Calculated properties

Formula  Symmetry  System  Theory  Computed band gap [eV]
B2C2Ca  Pnnm  -  r²SCAN+rVV10  0.15
Ag2Al3Ti  Pm  on the lattice of TiCu2Al3  HSE06 hybrid DFT  0.00
AlAsGa4Sb4  I-4m2  -  r²SCAN+SOC  0.35
BiFeB2O6  R-3  on the lattice of YFeB2O6  DFT (PBEsol)  0.24
AlPd2Pt2  C2/m  on the lattice of Ni2Pt2Al  TASK  0.00
Ba2Hf2O7Sr  I4/mmm  -  HSE06 hybrid DFT  5.19
Mg2ZnO3  P3m1  -  DFT-LDA  1.98
Hf2GeN4  I-42d  +1.2% uniaxial strain along [001]  r²SCAN+D3(BJ)-ATM+SOC  2.12